We ran LDA on a P substitutional on S (site 5 of 5) in trigonal HgZn5S5Se in P3m1 (1 in 20) (remark: doubtful: it includes the strain energy of another functional's geometry) and found that its ΔE_sub is 2.31 eV. When a Fe substitutional on In (next to 2 N and 2 P) in tetragonal In3NP2 in I-4m2 (1 in 15) is calculated with r2SCAN+rVV10, the ΔE_sub is 0.90 eV. We ran HSE06 on a Zn substitutional on Cu in monoclinic Ba2Cu2Cd2S5 in C2/m (1 in 6) (remark: doubtful: it includes the strain energy of another functional's geometry) and found that its ΔE_sub is 0.87 eV. We ran OFR2 on Ru substituting for Fe (next to 8 Fe) in Fe6Si in R-3m (1 in 24) (remark: doubtful: it includes the strain energy of another functional's geometry) and found that its ΔE_sub is 0.65 eV. We ran OFR2 on a vanadium substitutional on Nb in cubic Rb2NbCl6 in Fm-3m (1 in 4) (remark: doubtful: it includes the strain energy of another functional's geometry) and found that its ΔE_sub is -0.53 eV. We ran r2SCAN+rVV10 on a Fe substitutional on Al in tetragonal ordered Hf0.5Zr0.5In0.5Al0.5 in P4mm (1 in 8) and found that its ΔE_sub is 1.07 eV. When a Co substitutional on Ni (4-fold site) in orthorhombic Y2IrNi3Ga4 in C222 (1 in 9) is calculated with HSE06, the ΔE_sub is 0.86 eV. We ran r2SCAN+SOC on Na substituting for Hf in HfTi3Nb2N6 in P4/mmm (1 in 4) (remark: doubtful: it includes the strain energy of another functional's geometry) and found that its ΔE_sub is 1.67 eV. When a S substitutional on Te (3-fold site) in orthorhombic AgTe3I in Pmna (1 in 24) is calculated with PBEsol, the ΔE_sub is 0.02 eV. We ran TM on a Cd substitutional on Rh in hexagonal WRh3 in P63/mmc (1 in 18) (remark: doubtful: it includes the strain energy of another functional's geometry) and found that its ΔE_sub is 1.62 eV. We ran PBEsol on a C substitutional on N (5-fold site) in orthorhombic Ca3MnN3 in Cmcm (1 in 12) and found that its ΔE_sub is 2.24 eV. When Ti substituting for Sc (next to 4 Ni, 1 Pd and 3 Zn) in Sc4PdNi2Zn in R-3m (1 in 16) is calculated with PBEsol, the ΔE_sub is 0.39 eV.